DD-PBE0 predicts that H_i in low-density a-InGaZnO₄ (ρ = 4.75 g/cm³) (EF − E_CBM = 0, Δμ = 0 with respect to ½H₂) (remark: a learned potential made the glass; not checked against measurements) has a standard deviation over sites of the formation energy (charge +1) of 0.25 eV and a standard deviation over sites of the formation energy (charge -1, counting only the hydride at -1) of 0.37 eV.